Computed values

Crystal  Space group  Theory  B_0 [GPa]  measured
Ga6N5P  P3m1, No. 156  GFN1-xTB (tight binding)  85  -
InScZnO4  R3m, No. 160  LDA  169  -
BN (boron nitride)  P-6m2, No. 187  rev-vdW-DF2  138  BN (zinc blende, F-43m): bulk modulus 400 GPa (300 K, adiabatic, derived from elastic constants)
InAl2P2As  I-4m2, No. 119  PBEsol  75  -
La3YO4Cl4  I4mm  MACE-MPA-0 (machine-learned potential)  61  -
Sc3InAlN5  Cm, No. 8  PET-OMAD-S (machine-learned potential)  204  -
L12 zirconium trialuminide  -  MACE-MPA-0 (machine-learned potential)  106  -
Ru3Pt2Ni3  P4mm, No. 99  PET-OMat-S (machine-learned potential)  239  -